Calculated properties

gas-phase abstraction Si(CH3)3(N(CH3)2) + F → Si(CH3)3(N(CH2)(CH3)) + HF by ωB97X-D3(BJ) -> distance between the newly bonded F and H atoms in the second product 0.93 Å, Mayer bond order between the newly bonded F and H atoms in the second product 0.97, Hirshfeld partial charge q(F) in the second product -0.22 e